Calculated properties

At the GGA-PBEsol level, CsHSe (No. 2) shows a lattice constant a of 4.883 Å, a lattice constant b of 5.534 Å, a lattice constant c of 7.384 Å, a density of 3.636 g/cm³, a mean distance to the nearest neighbour of 2.072 Å and a mean distance from Cs to its 10 nearest neighbours of 3.586 Å.